Computed values

amorphous InGaZnO4 of low density (5.53 g/cm³), O atom (bonded to 1 In, 2 Ga and 1 Zn; 2.46 Å from the defect) at interstitial H (charge -1; as H on metal; nearest metals Ga at 1.6 Å, Zn at 2.0 Å, Ga at 2.6 Å, Zn at 3.1 Å and In at 3.2 Å) by HSE06 on r2SCAN geometries (remark: such values missed their lab check; a learned potential made the glass; usually not the lowest form at this charge) => ¹⁷O quadrupolar coupling constant C_Q -1.88 MHz